First-principles data

## p(2×2)-O on Ru(0001) at a quarter monolayer in hcp hollows, band of the C-C stretch of CH bonded to two C and Ru (mixed with the bend of CH bonded to two C and Ru; the 2nd highest in wavenumber of 4 such; 2 modes per cell) at the reacting site after the step RuCp2 → Ru(C5H5)* + C5H5*, 1.0 nm² supercell
DFT-PBEsol results
remark: not checked against measurements; the product may have lower forms
infrared band strength per cell for out-of-plane polarisation: 0.0 km/mol

## monoclinic HfO<sub>2</sub>, lanthanum–lanthanum defect pair (La<sub>Hf</sub>–La<sub>Hf</sub>), charge -1, spin 1/2, about C1 symmetry, nucleus: La with 7 O at 2.24 to 2.44 Å, part of the defect, 4.36 Å from the atom with the most spin
PBEsol on HSE06 geometries results
remark: this charge is never the stable one
local spin population from Voronoi analysis: 0.003 electrons

## TiSi2 (Cmcm), dissolved V, rich limits set by the pure elements or spontaneous vacancies, ignoring other compounds
optB86b-vdW on r2SCAN geometries results
remark: not checked against measurements
activation energy for interstitial diffusion at equilibrium under Ti-rich conditions, referenced to the most stable site: 5.06 eV
activation energy for interstitial diffusion at equilibrium under Si-rich conditions, referenced to the most stable site: 5.62 eV

## glassy CaMgSi<sub>2</sub>O<sub>6</sub>, reaction Ca-O + HF → Ca-F + H-O of one molecule with one Ca-O bond, for one 2.31 Å bond chosen for a low-energy transition state, attacked Ca bonded to 6 O, leaving O bonded to 1 Si and 2 Ca at 108° and 132° to that bond
PBE0-D3(BJ) on r2SCAN+rVV10 geometries results
remark: a learned potential made the glass; the molecule falls apart with no barrier; the attacked bond doesn't fully break
calculated supercell band gap at Γ in the product state: 6.41 eV

## gas-phase reaction Hf(CH3)2Cp2 + SiH(NH2)3 → HfH(CH3)2Cp + Si(NH2)3(cyclo[CHCHCHCHCH]), second reactant: a molecular model of a hydride on nitride; surface modeled: silicon nitride
ωB97M-V//ωB97X-D3(BJ) results
remark: not checked against measurements; the saddle lies below the separated products; another of the model's groups binds in the highest saddle, which may lie too low
activation enthalpy at 298 K relative to the separated reactants on the singlet surface: 140.9 kJ mol⁻¹

## 4H-SiC, substitutional calcium on the silicon site, 4H polytype, charge -1, spin 1/2, on the quasi-cubic site of Si, about Cs symmetry, nucleus: Si with 4 C at 1.87 to 1.89 Å, 3.21 Å from the atom with the most spin
PBEsol on HSE06 geometries results
remark: rough, as it's sensitive to the k-mesh; the isotropic part lacks core polarization
²⁹Si a<sub>iso</sub>: -5.48 MHz
²⁹Si dipolar hyperfine coupling T (A∥ = a<sub>iso</sub> + 2T): -0.48 MHz

## BN (F-43m), Cr on B's site, net spin 3 μB at charge 0 and 4 μB at charge -1
DFT-HSE06 results
remark: such barriers missed their lab check, and real ones can be far lower
classical electron-capture energy barrier from the crossing of the configuration-coordinate curves, initial charge 0: 0.48 eV
Marcus activation energy for electron capture by the defect in charge state 0: 0.41 eV

## Sc substituted for one Ta atom 3.7 Å beneath the N-terminated (10-11) surface of ε-TaN
BEEF-vdW on rescaled rev-vdW-DF2 geometries results
remark: the same calculation in rev-vdW-DF2 missed its lab check on pure metals
substitution energy of Sc for Ta relative to bulk Sc and bulk Ta: -1.31 eV

## α-Al<sub>2</sub>O<sub>3</sub>, substitutional sodium on the aluminum site, charge -1, spin 1/2, about C1 symmetry, nucleus: O with 4 Al at 1.87 to 2.04 Å, 2.18 Å from the atom with the most spin
r2SCAN on HSE06 geometries results
remark: in a test radical the isotropic part was over 25% off the all-electron value
isotropic part of the ¹⁷O hyperfine tensor: -59.9 MHz
anisotropic part b of the ¹⁷O hyperfine interaction (A∥ = a<sub>iso</sub> + 2b): -45.0 MHz

## Zr(cyclo[CCHCHCHCH])CpCl2 adsorbed on Al-terminated D023-ZrAl3(110)
RPBE//rev-vdW-DF2 results
remark: the same calculation in rev-vdW-DF2 missed its lab check
E<sub>f</sub> (vs. Zr(s), CH<sub>4</sub>(g), HCl(g), H<sub>2</sub>(g)): 8.88 eV

## reaction Al(CH3CH(CH2)CH3)(EtCp)* → Al(CH3CH(CH2)CH3)* + (EtCp)* on Al-terminated NiAl(100)
rev-vdW-DF2 results
remark: this method missed its lab check; an adsorbate's ring lies on the surface, and has nearly left its metal; no saddle, as the path falls straight to the products
barrier along the proposed path, relative to the adsorbed reactant: 0.14 eV

## wurtzite GaN with 12.5% Zn and 12.5% Ge on the cation sublattice, zero stress, one Ga<sub>36</sub>Zn<sub>6</sub>Ge<sub>6</sub>N<sub>48</sub> special quasirandom structure (SQS), single-domain
DFT-HSE06 results
remark: not checked against measurements
elastic stiffness coefficient c11 (Voigt notation): 350 GPa
elastic stiffness coefficient c12 (Voigt notation): 129 GPa
elastic stiffness coefficient c13 (Voigt notation): 95 GPa
elastic stiffness coefficient c33 (Voigt notation): 378 GPa
elastic stiffness coefficient c44 (Voigt notation): 95 GPa

## monoclinic ZrO<sub>2</sub>, carbon–fluorine defect pair (C<sub>O</sub>–F<sub>O</sub>), charge 0, spin 1/2, on the O site with 4 Zr at a mean 2.21 Å and the O site with 3 Zr at a mean 2.09 Å, about C1 symmetry, nucleus: O with 4 Zr at 2.14 to 2.30 Å, 2.75 Å from the atom with the most spin
r2SCAN on HSE06 geometries results
remark: this charge is never the stable one
local spin population from Voronoi analysis: 0.040 electrons

## amorphous In-Ga-Zn oxide (In:Ga:Zn = 1:4:1), Ga atom (neighbours O at 1.81, 1.87, 1.93, 2.03 and 2.05 Å; nearest metal Ga at 2.88 Å; 2.51 Å from the defect) at interstitial H (charge +1; as a hydroxyl; nearest metals Ga at 2.5 Å, Ga at 2.5 Å, Ga at 2.8 Å, Ga at 2.8 Å and In at 3.0 Å)
LAK on r2SCAN geometries results
remark: such values missed their lab check; a learned potential made the glass
nuclear quadrupole coupling constant C_Q of ⁷¹Ga: -22.1 MHz
η<sub>Q</sub>: 0.02

## amorphous mixed oxide of indium, gallium and zinc in the atomic proportions 3:2:1, H on metal at an O vacancy holding one H (charge +1)
LAK on r2SCAN geometries results
remark: such values missed their lab check, which had only other elements; a learned potential made the glass; some sites include a lasting rearrangement of the glass
mean ²H abs(C_Q), 6 sites bonded to 1 In and 1 Ga: 0.064 MHz

## W-O bond-breaking step in wet etching of WO<sub>3</sub> (modeled by the WO<sub>2</sub>(OH)-OWO<sub>2</sub>OH cluster) by liquid water, 2 extra explicit H2O, pure water, hydrolysis reaction
ωB97M-V/C-PCM//B3LYP-D4 results
remark: this method missed its lab check; rough, as its top isn't a saddle; the metal has fewer neighbors than in many solids, so may react far more easily than its film; the metal may hold too few waters; ωB97M-V's barriers on metals are below measured ones; forms with a further bridge, which can be much lower, were left out
overall free-energy barrier ΔG‡ (25 °C, largest climb from the reactants or any earlier minimum): 23.0 kJ mol⁻¹
log10 of the per-bond transition state theory rate in s⁻¹ at 25 °C in pure H2O: 8.8